First-principles data

HCOOH* dissociation to CHOH* + O* on PF3/Rh(111) with 3.0 PF3 species/nm², 1.01 nm² cell by harmonic transition-state theory on optB88-vdW//rev-vdW-DF2 (remark: the same calculation in rev-vdW-DF2 missed its lab check on clean surfaces' barriers; an adsorbed state may be short-lived; the barrier may be too high, as the path starts above the reactants' lowest state) => log10 of the backward rate constant in site⁻¹ s⁻¹ at 300 °C and unit coverages 6.1
the reaction Mo(PhEt)2* + O* → Mo(PhEt)* + cyclo[C(CH2CH3)CHCH(O)CHCHCH]* on Mo(111), PhEt: ethylbenzene by harmonic transition-state theory on RPBE//rev-vdW-DF2 (remark: the barrier may be far too high, as the path may not begin at the reactant's lowest pose; only an estimate, as no saddle converged) => log10 of the backward rate constant in site⁻¹ s⁻¹ at 300 °C and unit coverages -10.8
CH3OH(ads) → CH3(ads) + OH(ads) on O-covered Ru(10-15), initial O coverage 8.9 atoms nm⁻², 1.35 nm² cell by harmonic transition-state theory on rev-vdW-DF2 (remark: this method missed its lab check on clean surfaces' barriers; the layer rearranges into a higher form than its reference, and a lower one may exist; the search may have missed a lower arrangement of the layer) => log10 of the backward rate constant in site⁻¹ s⁻¹ at 300 °C and unit coverages -1.9
elementary step NH3* + O* → NH2* + OH* on Ir(100) by harmonic transition-state theory on RPBE//rev-vdW-DF2 => log10 of the backward rate constant in site⁻¹ s⁻¹ at 300 °C and unit coverages 6.5